Simulation summary

| Formula | Space group | Functional | Result |
|---|---|---|---|
| AcTeS | I4/mmm | r²SCAN | formation energy -1.9 eV/atom |
| Bi2OTe2 | R-3m, No. 166 | HSE | calculated band gap 0.9 eV |
| tetragonal NaBH4 | P4_2/nmc, No. 137 | the Bethe-Salpeter equation for an X-ray absorption spectrum (on r2SCAN's bands) | cross-section at the first peak of the B K edge by the Bethe-Salpeter equation 6.998 Mb |
| C14 MoBe2 | P63/mmc | r²SCAN | highest vibration at Γ, without the longitudinal shift 693 cm⁻¹; lowest optical vibration 166 cm⁻¹; root-mean-square frequency of the vibrations 444 cm⁻¹ |